DFT results

compound & symmetry & case & method & result \\
\hline
AlBO₃ & #14 & - & DFT (r2SCAN) & density 3.69 g/cm³; cohesive energy 6.58 eV/atom \\
Co₂ZnGa₄Ge & #84 & - & rev-vdW-DF2 & largest atomic moment 0.75 μB; magnetisation 0.00 T; size of the spin polarisation at Fermi level 0.00 %; lead of parallel spins over the best other order -11 meV per magnetic atom \\
VZn & Cmme & no spin & DFT (r2SCAN) & formation energy -0.01 eV/atom \\
La4Ga2O9 & P21/c & - & hybrid DFT (HSE06) & theoretical band gap 5.33 eV \\